{"compound": "Si dangling bond (backed by two Ge and one Si) with Al in place of the Si near the interface of HfO2/SiO2 on Si0.75Ge0.25(001) strained to Si", "system": "d = 0.6 Å from interface 4 into Si₀.₇₅Ge₀.₂₅, lower Si₀.₇₅Ge₀.₂₅(001)/SiO₂ interface", "method": "r²SCAN", "remark": "one site in one model; one charge is only metastable; the same calculation in HSE06 missed its lab check", "trap energy ET − EV for the 0/-1 transition, with respect to the Si₀.₇₅Ge₀.₂₅ valence band [eV]": 0.75}
{"compound": "Si-centred dangling bond with mixed Si₂O back-bonding near SiO₂ on Si-strained Si₀.₇₅Ge₀.₂₅(001)", "system": "0.8 angstroms inside the Si₀.₇₅Ge₀.₂₅ from interface 2", "method": "TASK", "remark": "one site in one model; one charge is only metastable; the same calculation in HSE06 failed its lab check on Si and SiC", "trap energy ET − EV for the 0/-1 transition, with respect to the Si₀.₇₅Ge₀.₂₅ valence band [eV]": 1.04}